Calculated properties

| formula | symmetry | system | theory | remark | result |
|---|---|---|---|---|---|
| diamond-cubic germanium | No. 227 | Si_Ge-v_Ge | HSE06 | shallow levels aren't counted | maximum stable charge 0 e; most negative thermodynamically stable charge state -3 e |
| zinc-blende gallium(III) antimonide | No. 216 | v_Ga-v_Sb | HSE06 | shallow levels aren't counted | maximum stable charge 0 e; most negative thermodynamically stable charge state -2 e |
| α-aluminum(III) oxide | No. 167 | Ge_Al-Hf_Al | HSE06 | shallow levels aren't counted | maximum stable charge 2 e |
| 2H-aluminium nitride | - | C_N-Ti_Al | HSE06 | C_N–Ti_Al(+4) may not be converged; shallow levels aren't counted | maximum stable charge 4 e |
| baddeleyite-type hafnium(IV) oxide | - | Ta_Hf defect | HSE06 | shallow levels aren't counted | maximum stable charge 1 e; most negative thermodynamically stable charge state -1 e |
| 2H-tungsten(IV) selenide | - | O_Se-Re_W | HSE06 | shallow levels aren't counted | maximum stable charge 1 e; most negative thermodynamically stable charge state -1 e |
| alpha-quartz silicon(IV) oxide | No. 154 | Al_Si-S_O | HSE06 | Al_Si–S_O(+3) may not be converged; shallow levels aren't counted | maximum stable charge 3 e |
| monoclinic zirconium(IV) oxide | - | Ge_Zr-Oᵢ | HSE06 | shallow levels aren't counted | maximum stable charge 2 e; most negative thermodynamically stable charge state -4 e |